MoWS2Te2 in P-6m2, at 4 GPa
functional: MACE-MPA-0+D3(BJ) (machine-learned potential)
lowest optical-branch frequency at the BZ center (negative for an imaginary mode): 28.85 cm-1

CoFeSb4 in P2/m
functional: DFT-PBEsol
magnetization M: 0.06 μB per atom

TiWSeTe3 in P3m1
functional: rev-vdW-DF2
remark: without LO-TO splitting
highest-frequency Γ mode without LO–TO splitting: 299 cm-1

La2O3 in P-4m2
functional: PET-OMat-S (machine-learned potential)
GH: 45.41 GPa
Hill-averaged Young's modulus: 116.8 GPa
elastic tensor component C11: 154.3 GPa
elastic tensor component C12: 68.86 GPa
elastic tensor component C13: 51.85 GPa
elastic tensor component C33: 166.9 GPa